Simulation summary

low-density a-InGaZnO4 model with ρ = 5.53 g·cm⁻³, O atom (bonded to 2 In, 1 Ga and 1 Zn; to 1 In, 1 Ga and 1 Zn without the defect; 3.32 Å from the defect) at an O vacancy holding one H (charge -1; as H on metal; the missing O was bonded to 2 In and 1 Ga; nearest metals In at 1.4 Å, In at 2.1 Å, Ga at 2.7 Å, Ga at 3.2 Å and Zn at 3.2 Å) by r²SCAN (remark: such values missed their lab check; a learned potential made the glass; it may ionize in a larger cell; metals trap two of the electrons, and in HSE06 such forms are almost never as stable as charge +1) → C_Q (e²qQ/h) of ¹⁷O 4.91 MHz, EFG asymmetry parameter η 0.38